DFT results

compound, space group, case, method, result
Zn2Ge3O8, "C2/m, no. 12", temperature: 300, r2SCAN meta-GGA, "lattice thermal conductivity along the most conductive direction at room temperature (BTE, r2SCAN) 17.04 W/m·K; isotopically pure average lattice thermal conductivity at room temperature (r2SCAN, BTE) 14.26 W/m·K; r2SCAN BTE 4ph share of heat-carrying phonon scattering at room temperature 4.6 %; κ-weighted median phonon MFP (r2SCAN, BTE, 300 K) 99.2 nm; κL along a at room temperature (BTE, r2SCAN) 12.15 W/m·K; b-axis lattice thermal conductivity at room temperature from the Boltzmann transport equation with r2SCAN 13.93 W/m·K"
rock salt magnesium sulphide, "Fm-3m, no. 225", -, r2SCAN+rVV10, "lattice thermal conductivity along the most conductive direction at room temperature (BTE, r2SCAN) 19.13 W/m·K"
In2Sc4O9, "P-3c1, no. 165", -, r2SCAN meta-GGA, "lattice thermal conductivity along the most conductive direction at room temperature (BTE, r2SCAN) 10.00 W/m·K"
Cu2LiPS4, "I-42m, no. 121", -, r2SCAN meta-GGA, "lattice thermal conductivity along the most conductive direction at room temperature (BTE, r2SCAN) 5.36 W/m·K"
Al4CO4 (aluminium tetraoxycarbide), "Cmc2_1, no. 36", -, r2SCAN meta-GGA, "lattice thermal conductivity along the most conductive direction at room temperature (BTE, r2SCAN) 59.75 W/m·K"
BeCd4Te5, "Imm2, no. 44", temperature: 300, r2SCAN+rVV10, "lattice thermal conductivity along the most conductive direction at room temperature (BTE, r2SCAN) 3.67 W/m·K; isotopically pure average lattice thermal conductivity at room temperature (r2SCAN, BTE) 3.26 W/m·K; r2SCAN BTE 4ph share of heat-carrying phonon scattering at room temperature 23.4 %; κ-weighted median phonon MFP (r2SCAN, BTE, 300 K) 139.7 nm; κL along a at room temperature (BTE, r2SCAN) 3.67 W/m·K; b-axis lattice thermal conductivity at room temperature from the Boltzmann transport equation with r2SCAN 2.85 W/m·K"
chalcopyrite silver gallium diselenide, -, -, r2SCAN meta-GGA, "lattice thermal conductivity along the most conductive direction at room temperature (BTE, r2SCAN) 0.85 W/m·K; κL(isotopically pure)/κL(natural) − 1 (r2SCAN, 300 K) 0.83 %"
ZnBe3Te4, P-43m, -, r2SCAN meta-GGA, "lattice thermal conductivity along the most conductive direction at room temperature (BTE, r2SCAN) 24.44 W/m·K"
ilmenite-type zinc metagermanate, -, -, r2SCAN meta-GGA, "lattice thermal conductivity along the most conductive direction at room temperature (BTE, r2SCAN) 10.66 W/m·K"
ScBi3S6, "R-3, no. 148", -, r2SCAN meta-GGA, "lattice thermal conductivity along the most conductive direction at room temperature (BTE, r2SCAN) 1.20 W/m·K"
CuZn2GaS4, I-42m, -, r2SCAN meta-GGA, "lattice thermal conductivity along the most conductive direction at room temperature (BTE, r2SCAN) 16.80 W/m·K"
Mg2GeSe4, Pnma, -, r2SCAN meta-GGA, "lattice thermal conductivity along the most conductive direction at room temperature (BTE, r2SCAN) 3.74 W/m·K"
SrBa2TeO6, "R-3, no. 148", -, r2SCAN meta-GGA, "lattice thermal conductivity along the most conductive direction at room temperature (BTE, r2SCAN) 0.89 W/m·K"
CdInPS, R3m, -, r2SCAN meta-GGA, "lattice thermal conductivity along the most conductive direction at room temperature (BTE, r2SCAN) 19.17 W/m·K"
Cd2Ge2As3P, C2, -, r2SCAN+rVV10, "lattice thermal conductivity along the most conductive direction at room temperature (BTE, r2SCAN) 7.33 W/m·K"
Hg2Cd2ZnTe5, C2, temperature: 300, r2SCAN+rVV10, "lattice thermal conductivity along the most conductive direction at room temperature (BTE, r2SCAN) 0.92 W/m·K; isotopically pure average lattice thermal conductivity at room temperature (r2SCAN, BTE) 0.89 W/m·K; r2SCAN BTE 4ph share of heat-carrying phonon scattering at room temperature 30.9 %; κ-weighted median phonon MFP (r2SCAN, BTE, 300 K) 66.2 nm; κL along a at room temperature (BTE, r2SCAN) 0.90 W/m·K; b-axis lattice thermal conductivity at room temperature from the Boltzmann transport equation with r2SCAN 0.83 W/m·K"
Zn2HgMgS4, "I-4, no. 82", "temperature: 300, grain: 20", r2SCAN meta-GGA, "lattice thermal conductivity along the most conductive direction at room temperature (BTE, r2SCAN) 3.33 W/m·K; isotopically pure average lattice thermal conductivity at room temperature (r2SCAN, BTE) 3.31 W/m·K; r2SCAN BTE 4ph share of heat-carrying phonon scattering at room temperature 25.3 %; κ-weighted median phonon MFP (r2SCAN, BTE, 300 K) 128.0 nm; κL along a at room temperature (BTE, r2SCAN) 3.33 W/m·K; b-axis lattice thermal conductivity at room temperature from the Boltzmann transport equation with r2SCAN 3.33 W/m·K"
GaY3O6, "Cmc2_1, no. 36", -, r2SCAN meta-GGA, "lattice thermal conductivity along the most conductive direction at room temperature (BTE, r2SCAN) 7.23 W/m·K"
AlInCu2O4, "P-3m1, no. 164", -, r2SCAN meta-GGA, "lattice thermal conductivity along the most conductive direction at room temperature (BTE, r2SCAN) 22.98 W/m·K"
Cu2SiSe3, "Cc, no. 9", -, r2SCAN+rVV10, "lattice thermal conductivity along the most conductive direction at room temperature (BTE, r2SCAN) 4.11 W/m·K"
GeSiS4, I-4, -, r2SCAN meta-GGA, "lattice thermal conductivity along the most conductive direction at room temperature (BTE, r2SCAN) 11.09 W/m·K"
minrecordite (CaZnC2O6), -, -, r2SCAN meta-GGA, "lattice thermal conductivity along the most conductive direction at room temperature (BTE, r2SCAN) 4.52 W/m·K"
Ba5In2Sb6, Pbam, -, r2SCAN+rVV10, "lattice thermal conductivity along the most conductive direction at room temperature (BTE, r2SCAN) 1.60 W/m·K"
AlZnPSe, "Pca2_1, no. 29", temperature: 300, r2SCAN+rVV10, "lattice thermal conductivity along the most conductive direction at room temperature (BTE, r2SCAN) 16.30 W/m·K; isotopically pure average lattice thermal conductivity at room temperature (r2SCAN, BTE) 14.16 W/m·K; r2SCAN BTE 4ph share of heat-carrying phonon scattering at room temperature 9.0 %; κ-weighted median phonon MFP (r2SCAN, BTE, 300 K) 220.7 nm; κL along a at room temperature (BTE, r2SCAN) 12.75 W/m·K; b-axis lattice thermal conductivity at room temperature from the Boltzmann transport equation with r2SCAN 12.01 W/m·K"